Simulation summary

SnZrS3Se (Pmn2_1, no. 31), sheet, 3 layers thick
functional: PET-OMat-S+D3(BJ) (machine-learned potential)
cleaving energy: 0.37 J/m^2

SnPd5Se2 (I4/mmm, no. 139), sheet, 1-layer
functional: BEEF-vdW
cleaving energy: 0.26 J/m^2

zirconium disulfide (R-3m, no. 166), sheet, 2 layers thick
functional: SevenNet-l3i5+D3(BJ) (machine-learned potential)
cleaving energy: 0.39 J/m^2

La2SeF2Cl2 (R-3m), sheet, 2 layers
functional: HSE06+D3
cleaving energy: 0.18 J/m^2

PtSSe (Pm, no. 6), sheet, 2 layers thick
functional: rVV10
cleaving energy: 0.52 J/m^2

Na2TcI6 (R-3), sheet, 1 layer
functional: rVV10
cleaving energy: 0.35 J/m^2

silicon monotelluride (C2, no. 5), sheet, 3 layers thick
functional: r2SCAN+D3(BJ)
cleaving energy: 0.26 J/m^2

Ga4SeS3 (C2/m, no. 12), sheet, 1-layer
functional: rVV10
cleaving energy: 0.31 J/m^2

RhBiBr6 (C2, no. 5), sheet, 1-layer
functional: LDA
cleaving energy: 0.22 J/m^2

nickel diselenide (P-3m1, no. 164), sheet, 2 layers thick
functional: r2SCAN+D3(BJ)
cleaving energy: 0.63 J/m^2

magnesium telluride (R-3m, no. 166), sheet, 1-layer
functional: rVV10
cleaving energy: 0.26 J/m^2

SbSe2 (C2/m), sheet, 4 layers
functional: PET-OMat-S+D3(BJ) (machine-learned potential)
cleaving energy: 0.53 J/m^2

Ni2TaTe3 (P2_1/m, no. 11), sheet, 1-layer
functional: r2SCAN+rVV10
cleaving energy: 0.37 J/m^2

RhTeBr (P3m1, no. 156), sheet, 4 layers thick
functional: PET-OMat-S+D3(BJ) (machine-learned potential)
cleaving energy: 0.42 J/m^2

Au2SnF8 (P-1, no. 2), sheet, 1-layer
functional: r2SCAN+D3(BJ)
cleaving energy: 0.32 J/m^2

HfTiTe4 (P2/m), sheet, 1 layer
functional: r2SCAN+D3(BJ)
cleaving energy: 0.39 J/m^2